Simulation summary

Formula & Symmetry & System & Method & Remark & Result \\
\hline
intermetallic Ti$_3$TaAl$_4$ & C2/m & zinc substitutional on aluminum (Zn$_{Al}$) (site 1 of 2), 1 of 16 replaced & HSE06 & - & ΔE$_{sub}$ 0.60 eV \\
hafnium zirconium tantalum nitride (Hf$_3$Zr$_4$TaN$_8$) & R$\bar{3}$m & titanium substitutional on zirconium (Ti$_{Zr}$) (site 1 of 2), 1 of 8 replaced & PET-OMAD-S (machine-learned potential) & - & ΔE$_{sub}$ 0.38 eV \\
Ta3W2Mo & P4/mmm & (110) surface, 6.8 Å film & MACE-MPA-0 (machine-learned potential) & - & specific surface energy 2.92 J/m² \\
intermetallic TiAgIn & C2/m & (100)-oriented surface, film 14.3 angstroms in thickness & BEEF-vdW & - & N(E) within ~0.2 eV of E$_F$ 0.803 states/eV per atom; spin polarisation near the Fermi level 2.01 %; largest local magnetic moment (spin contribution) 0.877 μB \\
Fe3InPb2 & Cmmm & - & r2SCAN+rVV10 & - & net magnetic moment μ 1.28 Bohr magnetons per atom \\
ZrNbN & P4/nmm & (100) surface, 6.6 Å film & r²SCAN & - & avg. NN distance r$_{NN}$ 2.137 Å; vertical distance between the film's topmost and bottommost nuclei 5.064 Å; shortest interatomic distance 1.996 Å \\
Ni2Co4PdPt & Pm & - & PET-OMat-S (machine-learned potential) & - & mixing energy relative to NiCo$_2$Pd and NiCo$_2$Pt in the P3m1 structure -1.657 meV/atom \\
intermetallic Ti$_4$Fe & I4/m & (100)-oriented surface, film 14.1 angstroms in thickness & PET-OMat-S (machine-learned potential) & - & specific surface energy 2.02 J/m² \\
intermetallic Pt$_9$CuSn$_2$ & P4/mmm & neutral tin vacancy (V$_{Sn}$), periodic cell with 24 atoms & PBEsol & - & N(E) within ~0.4 eV of E$_F$ 0.857 states/eV per atom \\
tin titanium oxide (Sn$_2$TiO$_4$) & P4$_2$/mbc & hafnium substitutional on tin (Hf$_{Sn}$), 1 of 8 replaced & SCAN & doubtful: it includes the strain energy of another functional's geometry & ΔE$_{sub}$ -2.26 eV \\
lithium tungsten fluoride (LiWF$_6$) & Fm$\bar{3}$m & calcium substitutional on lithium (Ca$_{Li}$), 1 of 4 replaced & r²SCAN & doubtful: the cells may differ in a second way, such as a distortion that only some of them made, so their differences needn't come from the stated change & atomic volume change ΔΩ/Ω$_0$ -6.791 % \\
YZnSn2 & - & (100) film, about 9 Å thick, with In for the outermost Sn & HISS & - & N(E) within ~0.2 eV of E$_F$ 0.394 states/eV per atom \\
Ti2Si3Nb2C7 & Cm & W substituting for Nb (site 2 of 2), 1 in 6 & r²SCAN & - & N(E) within ~0.4 eV of E$_F$ 0.291 states/eV per atom \\
intermetallic Y$_2$ScRh$_3$ & P4/mmm & magnesium substitutional on scandium (Mg$_{Sc}$), 1 of 4 replaced & PBEsol & - & N(E) within ~0.4 eV of E$_F$ 0.426 states/eV per atom \\
HfTa5W6 & Immm & - & HSE06 & - & N(E) within ~0.4 eV of E$_F$ 0.750 states/eV per atom \\
AuCu2Sn3 & R-3 & (11-20) surface, 10.9 Å film & HSE06 & - & N(E) within ~0.2 eV of E$_F$ 0.322 states/eV per atom \\
ordered Ga$_{0.8}$Al$_{0.2}$As$_{0.6}$Sb$_{0.4}$ & R3m & - & PET-OMat-S (machine-learned potential) & - & G$_{Hill}$ 32.01 GPa; Hill Young's modulus E$_H$ 79.62 GPa; stiffness matrix element C11 97.26 GPa; stiffness matrix element C12 30.91 GPa; stiffness matrix element C13 24.99 GPa; stiffness matrix element C33 109.7 GPa \\
CoPTe & P2$_1$/c & (100)-oriented surface, film 11.5 angstroms in thickness & MACE-MPA-0 (machine-learned potential) & - & specific surface energy 0.30 J/m² \\
intermetallic InAuNiSn & C2/m & (010)-oriented surface, film 6.2 angstroms in thickness & r2SCAN+rVV10 & - & workfunction 4.53 eV \\
ordered Ga$_{0.4}$Al$_{0.6}$N & R3m & zinc substitutional on aluminum (Zn$_{Al}$) (site 1 of 3), 1 of 21 replaced & r²SCAN & doubtful: the moment doesn't fit the electron count, so bands are partly filled on this k-mesh & net spin magnetic moment per cell 0.571 μB; largest local magnetic moment (spin contribution) 0.142 μB \\
sodium lithium scandium chloride (Na$_2$LiScCl$_6$) & R3 & cadmium substitutional on sodium (Cd$_{Na}$) (site 2 of 2), 1 of 6 replaced & HSE06 & - & calculated widest DOS gap near the Fermi level E$_F$ 3.601 eV; calculated energy gap between occupied and unoccupied states 1.041 eV; net spin magnetic moment per cell 1 μB; largest local magnetic moment (spin contribution) 0.445 μB \\
intermetallic Fe$_6$Ga & R$\bar{3}$m & (0001)-oriented surface, film 5.7 angstroms in thickness & HISS & doubtful: the cells may be in different spin or electronic states, so their differences needn't come from the stated change & net magnetic moment μ 2.56 Bohr magnetons per atom \\
wurtzite ZnTe & - & bismuth substitutional on zinc (Bi$_{Zn}$), 1 of 18 replaced & r2SCAN+rVV10 & - & net spin magnetic moment per cell 1 μB; largest local magnetic moment (spin contribution) 0.303 μB \\
intermetallic Hf$_2$ZnIn & - & (110)-cut slab, thickness ≈ 8 Å, Al substituted for the outermost In & v2-sregTM & - & workfunction 3.95 eV \\
iron nickel boride (FeNi$_3$B$_2$) & C2 & zinc substitutional on nickel (Zn$_{Ni}$) (next to 4 B, 4 Fe and 7 Ni), 16.7% Zn doping & HSE12 & - & N(E) within ~0.4 eV of E$_F$ 0.210 states/eV per atom; spin polarisation near the Fermi level -10.57 %; net spin magnetic moment per cell 5.306 μB; largest local magnetic moment (spin contribution) 2.994 μB \\
La2CoAl8 & Cmmm & Hg substituting for Al (site 3 of 3), 1 in 24 & PBEsol & - & ΔE$_{sub}$ 0.54 eV \\
hafnium antimonide (Hf$_5$Sb$_3$) & Fmmm & neutral interstitial hafnium (Hf$_{i}$), 32-atom host supercell, Hf-rich regime & PBEsol & - & defect formation enthalpy ΔH$_f$ 4.77 eV \\
tetragonal MnKF$_3$ & I4/mcm & chromium substitutional on manganese (Cr$_{Mn}$), 1 of 8 replaced & AM05 & - & net spin magnetic moment per cell 1 μB; largest local magnetic moment (spin contribution) 4.519 μB \\
Pb$_6$Te$_3$Se$_2$S & Pmm2 & - & PBEsol & - & V/N 30.5 Å³ per atom \\
Ga2AlAsSe3 & Cm & (010) surface, 7.7 Å film & HSE06 & doubtful: the cells may differ in a second way, such as a distortion that only some of them made, so their differences needn't come from the stated change & ionisation energy 6.51 eV \\
Sn$_6$Pb$_6$S$_8$Te$_3$Se & Cm & - & PBEsol & - & mixing energy relative to Pb$_3$Sn$_3$S$_4$Se$_2$ and Pb$_3$Sn$_3$S$_4$Te$_2$ in the P3m1 structure 3.446 meV/atom \\
Cd$_5$PbS$_3$Te$_3$ & Cm & neutral antisite sulfur on the tellurium sublattice (S$_{Te}$) (next to 4 Cd), 36-atom supercell, elemental reference states & PET-OMAD-S+D3(BJ) (machine-learned potential) & - & defect formation enthalpy ΔH$_f$ -0.56 eV \\